DFT results

Task: estimate the r2SCAN+rVV10 result for wurtzite GaN with Er on 8.33% of the cation sites (stress-free, one quasi-random Ga44Er4N48 cell).
Answer: average Bader charge of Ga 1.65 e, average Bader charge of Er 1.93 e and average Bader charge of N -1.68 e

Task: estimate the r2SCAN+rVV10 result for rock-salt GaN co-doped with 16.7 at.% Zn and 16.7 at.% Si (cation basis) (zero pressure, one Ga32Zn8Si8N48 SQS).
Answer: average Bader charge of Ga 1.75 e, average Bader charge of Si 3.11 e, average Bader charge of Zn 1.22 e and average Bader charge of N -1.89 e

Task: estimate the r2SCAN+rVV10 result for wurtzite GaN co-doped with Mg (12.5% of cation sites) and Ge (12.5% of cation sites) (zero pressure, one Ga36Mg6Ge6N48 SQS).
Answer: average Bader charge of Ga 1.66 e, average Bader charge of Ge 2.06 e, average Bader charge of Mg 1.70 e and average Bader charge of N -1.72 e

Task: estimate the r2SCAN+rVV10 result for rock-salt GaN co-doped with 8.33 at.% Zn and 8.33 at.% Si (cation basis) (zero pressure, one Ga40Zn4Si4N48 SQS).
Answer: average Bader charge of Ga 1.76 e, average Bader charge of Si 3.10 e, average Bader charge of Zn 1.22 e and average Bader charge of N -1.83 e

Task: estimate the r2SCAN+rVV10 result for (Ga, Nb):Hf0.5Zr0.5O2, antipolar orthorhombic Pbca, Ga/(all cations) = 12.5%, Nb/(all cations) = 12.5% (zero pressure, one Hf12Zr12Ga4Nb4O64 SQS).
Answer: average Bader charge of Ga 2.02 e, average Bader charge of Hf 2.73 e, average Bader charge of Zr 2.69 e, average Bader charge of Nb 2.88 e and average Bader charge of O -1.32 e

Task: estimate the r2SCAN+rVV10 result for ZB GaN containing 12.5% magnesium and 12.5% titanium (cation basis) (zero pressure, one Ga36Mg6Ti6N48 SQS).
Answer: average Bader charge of Ga 1.64 e, average Bader charge of Ti 2.03 e, average Bader charge of Mg 1.69 e and average Bader charge of N -1.70 e

Task: estimate the r2SCAN+rVV10 result for Ga-Ta co-doped m-ZrO2 (P21/c), 12.5 cat% Ga and 12.5 cat% Ta (zero pressure, one Zr24Ga4Ta4O64 SQS).
Answer: average Bader charge of Ga 2.02 e, average Bader charge of Zr 2.68 e, average Bader charge of Ta 3.03 e and average Bader charge of O -1.32 e

Task: estimate the r2SCAN+rVV10 result for zinc blende GaN with Zn on 4.17% of the cation sites and Hf on 4.17% of the cation sites (stress-free, one quasi-random Ga44Zn2Hf2N48 cell).
Answer: average Bader charge of Ga 1.65 e, average Bader charge of Hf 2.33 e, average Bader charge of Zn 1.10 e and average Bader charge of N -1.66 e